Formula & Symmetry & Case & Method & Remark & EA [eV] \\
\hline
monoclinic K$_{3}$NdV$_{2}$O$_{8}$(100) slab & P2$_{1}$/m, monoclinic & half a layer of K termination above O, from the bulk band edges & DFT-HSE06 & 4f levels left out & 0.59 \\
Ba3BiRu2O9 & C2/c & (130) surface, ending in half a plane of O over Ba3BiRu2O3, from the bulk band edges & DFT-HSE06 & - & 3.13 \\
monoclinic VSbO$_{5}$(110) slab & C2/c, monoclinic & O (out of VO) termination above V (out of VO) and O, from the bulk band edges & DFT-r2SCAN & - & 7.49 \\
triclinic KLi$_{3}$GeO$_{4}$(001) slab & P$\bar{1}$, triclinic & O termination above O and Li, from the bulk band edges & DFT-HSE06 & - & 0.89 \\